Simulation summary

Au8AgZn6, (0001) thin film, about 11 Å thick (on the ordered crystal's own axes), with Cu for the outermost Au
functional: HSE06
calculated band gap: 0.00 eV

Sr4In2Ga, (10-11) thin film, about 14 Å thick (on the ordered crystal's own axes)
functional: r²SCAN
calculated band gap: 0.00 eV

monoclinic Sn2Pb2SeTe3 [Cm]
functional: PBE0
remark: doubtful
calculated band gap: 1.08 eV

orthorhombic Ti2NbGe6 [C222], (001) surface plane, 13.5 Å film
functional: vdW-DF2
calculated band gap: 0.00 eV